DFT results

Ir3Cu4Al3 [P2/m], (100) surface, 5.6 Å film by HSE06 -> density of electronic states g(E) within roughly 0.2 eV on either side of the Fermi level 0.317 states/eV per atom
Sn$_2$AuLi$_2$ [I4$_1$/amd, No. 141], (001) surface, thickness t = 4.9 Å by PBEsol -> E$_{vac}$ − E$_F$ 3.42 eV
Ta3W2N5 [P-6m2], neutral N vacancy (site 2 of 3), 40-atom cell, from the pure elements by HSE06 (remark: doubtful: it includes the strain energy of another functional's geometry) -> ΔE$_f$ 1.38 eV
Sc4BiAs2 [P21/m], neutral Bi vacancy, 28-atom cell by r2SCAN -> average outward displacement of the defect's nearest neighbors -0.038 Å, displacement d$_{max}$ of the most displaced host atom 0.291 Å
Hf5NbIn2 [I4/mmm] by r2SCAN -> E$_f$ -0.11 eV atom⁻¹
Ga$_2$Mg$_6$Sr [P4/mmm, No. 123], aluminum incorporated on the magnesium sublattice (Al$_\text{Mg}$) (site 1 of 3), 1 in every 24 substituted by r2SCAN -> unit-cell parameter a 4.535 Å, cell length c 10.16 Å, ⟨d$_{NN}$⟩ (dopant site, 12-fold coordination) 3.136 Å, relative variation of the volume per atom -1.077 %
Co$_6$BSn$_2$ [Fm-3m, No. 225], (111) surface, thickness t = 8.6 Å by r2SCAN+rVV10 (remark: doubtful: it includes the strain energy of another functional's geometry) -> surface formation energy 1.65 J/m2
Zr2V3Cr [R-3m], Hf substituting for Zr, 1 in 8 by HSE06 -> substitution energy -0.06 eV